adsorbed COOH on Ru(0001) with preadsorbed CH2CHCH2 at 2.9 per nm², 1.02 nm² cell by optB88-vdW//rev-vdW-DF2 (remark: the same calculation in rev-vdW-DF2 missed its lab check on clean surfaces) => reaction energy to form it from the gases H2O, CH4 and H2 1.00 eV, adsorption energy relative to that on the clean surface (positive = destabilized) 0.04 eV
Pt(CH3)2(CO) on Pt(111) by r2SCAN+rVV10//rev-vdW-DF2 (remark: the same calculation in rev-vdW-DF2 missed its lab check) => formation energy relative to Pt(s), CH4(g), H2O(g) and H2(g) 2.47 eV
CH3O adsorbed on the (211) surface of rhodium precovered with 1.7 hfac per nm², 1.78 nm² cell, hfac: hexafluoroacetylacetonate by rev-vdW-DF2 (remark: this method missed its lab check on clean surfaces; the layer has a lower arrangement that the search missed; the search may have missed a lower arrangement of the layer) => reaction energy to form it from the gases CH4, H2O and H2 0.36 eV
Ir(CH2CHCHCH2)Cp adsorbed on Ir(111) precovered with 5.6 NH per nm², 1.61 nm² cell by r2SCAN+rVV10//rev-vdW-DF2 (remark: the same calculation in rev-vdW-DF2 missed its lab check on clean surfaces; the layer has a lower arrangement that the search missed; the search may have missed a lower arrangement of the layer) => formation energy (against Ir(CH2CHCHCH2)Cp(g)) -1.08 eV